Simulation summary

crystal	symmetry	system	functional	remark	result	experimental value
Ti₂PBi	P6₃/mmc, #194	(11-20) slab, 9.1 Å thick	DFT-PBEsol	-	surface energy 1.63 J/m2	-
BaSr₂In₃	-	(101) thin film, parent-cubic {310} orientation, thickness of about 8 Å, with replacement of the outermost indium by gallium	DFT-HSE06	-	calculated band gap 0.00 eV	-
wurtzite zinc selenide	P6₃mc, #186	Ta_Zn defect, 4.17% Ta substitution	DFT (LDA)	doubtful: the moment doesn't fit the electron count, so bands are partly filled on this k-mesh	calculated widest gap near the Fermi level 1.400 eV; calculated gap between filled and empty levels 0.000 eV	undoped ZnSe (wurtzite, P63mc): band gap 2.8 eV
Ti₃SiGe₂	P6₃/mmc, #194	Mn_Ti defect (next to 6 Ge), sublattice concentration 1/18	DFT-HSE06	-	substitution energy 1.98 eV	-
dititanium carbide (Ti₂C)	P-3m1, #164	(11-20) slab, 9.1 Å thick	DFT-r2SCAN	-	work function 3.27 eV	-
ordered MoSe₀.₅Te₁.₅	P2/m, #10	I_Se defect, sublattice concentration 1/4	DFT-r2SCAN	doubtful: it includes the strain energy of another functional's geometry	substitution energy 1.52 eV	-
KH2N	P21212	neutral H vacancy, 32-atom cell	DFT-r2SCAN	-	mean outward shift of the defect site's first shell of neighbours 0.023 Å; largest shift of a host atom 0.823 Å	-
MnFe₂Co₄Pd₂	P3m1, #156	Ga_Co defect (next to 9 Co and 3 Pd), 25% Ga substitution	PBEsol+DMFT	-	largest lasting moment of a d shell in the paramagnet 2.888 μB; largest instantaneous moment of a d shell 3.227 μB	-